Crystal & Symmetry & Method & Result \\
\hline
PdCu5S4 & Pmmn & DFT (r2SCAN) & CIE 1976 lightness 55; a* coordinate in CIELAB color space 16; colour coordinate b* 2; CIELAB chroma 16 \\
Er2Mg & I4/mmm & DFT (r2SCAN) & Fermi-level density of states 0.71 per eV per atom \\
Fe3TiC & Pm-3m & DFT (r2SCAN) & ε1 at 633 nm 6.7; imaginary permittivity ε″ at 633 nm 24 \\
Ga3Co2 & P-3m1 & DFT (r2SCAN) & reflectance at 450 nm 39 %; reflectance at 550 nm 38 %; reflectance at 633 nm 41 %; reflectance at 650 nm 43 % \\
Cu2Mn3V(PO4)6 & P1 & r2SCAN+U & computed Eg 0.5 eV \\
VMnRu2 & P4/mmm & DFT (r2SCAN) & log-log slope of magnetic moment versus volume 0.86; bulk modulus 239 GPa \\
SnPt4Pd3 & Pmma & DFT (r2SCAN) & Fermi-level DOS projected onto Pd 4d orbitals (per eV per Pd atom) 0.87; Fermi-level DOS projected onto Pt 5d orbitals (per eV per Pt atom) 0.93; Fermi-level DOS projected onto Sn 5s orbitals (per eV per Sn atom) 0.11; Fermi-level DOS projected onto Sn 5p orbitals (per eV per Sn atom) 0.20 \\
NaCs2IF6 & P-1 & DFT (r2SCAN) & computed Eg^dir 3.82 eV; computed Eg (with SOC) 3.61 eV \\